Simulation summary

compound  method  remark  atomic adsorption energy with respect to the isolated atom (negative means binding) [eV]
Ru/Hf(0001) (single adatom)  RPBE  the same calculation in r2SCAN+rVV10 missed its lab check on metal adatoms; the slab's magnetism may be an artefact  -6.224